First-principles data

When tricarbonyl(trimethylenemethane)ruthenium adsorbed on a full inhibitor layer of (dimethylamino)trimethylsilane (bound by SiMe3(NMe2) + H* → SiC3H9* + C2H7N; 3.1 per nm²) on hydroxylated monoclinic HfO2(-111) surface with 2.3 terminal and 2.3 bridging OH groups per nm² (1.31 nm² cell, gas at 10 Pa) is calculated with transition-state theory on HSE06-D3(BJ)//r2SCAN+rVV10 (remark: not checked against measurements; with estimated vibrations), the log10 of the fractional coverage of physisorbed or chemisorbed intact molecules in equilibrium with the gas at 250 °C, not counting reactions is -10.0.

We ran transition-state theory on r2SCAN+rVV10 on bis(ethylbenzene)molybdenum adsorbed on a full inhibitor layer of butanethiol (bound by BuSH → C4H9S* + ½ H2; 6.1 per nm²), less one molecule per cell, on clean W(110) surface (1.48 nm² cell, gas at 10 Pa) (remark: not checked against measurements; a structure isn't fully relaxed; the reference layer relaxed to a lower form; with estimated vibrations) and found that its log10 of the fractional coverage of physisorbed or chemisorbed intact molecules in equilibrium with the gas at 250 °C, not counting reactions is -9.5.

We ran transition-state theory on rev-vdW-DF2//r2SCAN+rVV10 on dicarbonyl(methylcyclopentadienyl)(nitrosyl)molybdenum adsorbed on a full inhibitor layer of (dimethylamino)trimethylsilane (bound by SiMe3(NMe2) + H* → SiC3H9* + C2H7N; 2.8 per nm²) on a-SiO2 with a surface OH coverage of 4.1 per nm² (1.45 nm² cell, gas at 10 Pa) (remark: not checked against measurements; one patch of a glass that a learned potential made; the slab has a lower form; with estimated vibrations) and found that its log10 of the fractional coverage of physisorbed or chemisorbed intact molecules in equilibrium with the gas at 250 °C, not counting reactions is -10.0.

We ran transition-state theory on r2SCAN+rVV10 on H2 adsorbed on TiN(111), with a full layer of O in the places of the next N, and H on one O in three, carrying the product of O-H* + Ru(dmbd)(CO)3 → O-Ru(CO)3(dmbd·H)* (0.93 nm² cell, gas at 10 Pa) (remark: not checked against measurements; includes a rearrangement of the surface) and found that its log10 of the fractional coverage of physisorbed or chemisorbed intact molecules in equilibrium with the gas at 250 °C, not counting reactions is -9.0.